| Formula | Functional | Remark | Φm,eff [eV] |
|---|---|---|---|
| largely disordered Al3Ni on amorphous HfO2 with 2 O/nm² between them | r²SCAN | a learned potential made the glass; this method failed its lab check | 3.374 |
| crystalline Mo3NbC4 on amorphous ZrO2 with 4.5 O/nm² between them | r²SCAN | a learned potential made the glass; this method failed its lab check | 4.178 |
| Pt3Ca on amorphous ZrO2 | r²SCAN | a learned potential made the glass; this method failed a lab check: effective work function on HfO₂ | 4.131 |
| amorphous Al2O3 with a crystalline Zr3TiN4 overlayer, with 2 O/nm² at the interface | r²SCAN | a learned potential made the glass; this method failed its lab check | 3.890 |
| amorphous HfSiO4 with a largely disordered PbPd overlayer, with 4.5 O/nm² at the interface | r²SCAN | a learned potential made the glass; this method failed its lab check | 5.116 |
| amorphous HfSiO4 with a largely disordered BePb overlayer, with 7 O/nm² at the interface | r²SCAN | a learned potential made the glass; this method failed its lab check | 4.409 |
| amorphous HfO2 with a Ru3Sr overlayer | r²SCAN | a learned potential made the glass; this method failed a lab check: effective work function on HfO₂ | 3.243 |
| crystalline WN on amorphous Al2O3 with 4.5 O/nm² between them | r²SCAN | a learned potential made the glass; this method failed its lab check | 5.044 |
| amorphous ZrO2 with a crystalline MoAlN2 overlayer, with 7 O/nm² at the interface | r²SCAN | a learned potential made the glass; this method failed its lab check | 4.668 |
| amorphous HfO2 with a crystalline Nb3Mg overlayer, with 7 O/nm² at the interface | r²SCAN | a learned potential made the glass; this method failed its lab check | 3.447 |
| amorphous Al2O3 with a crystalline Ti3HfN4 overlayer, with 7 O/nm² at the interface | r²SCAN | a learned potential made the glass; this method failed its lab check | 5.659 |
| amorphous Al2O3 with a BiMo overlayer | r²SCAN | a learned potential made the glass; this method failed a lab check: effective work function on HfO₂ | 4.340 |
| amorphous HfO2 with a largely disordered Ba3Ru overlayer, with 2 O/nm² at the interface | r²SCAN | a learned potential made the glass; this method failed its lab check | 3.362 |
| crystalline WAlN2 on amorphous HfO2 | r²SCAN | a learned potential made the glass; this method failed its lab check | 4.041 |
| amorphous HfO2 with a crystalline Ag overlayer | r²SCAN | a learned potential made the glass; this method failed its lab check | 4.281 |
| amorphous ZrO2 with a largely disordered Ti3Ni overlayer | r²SCAN | a learned potential made the glass; this method failed its lab check | 3.610 |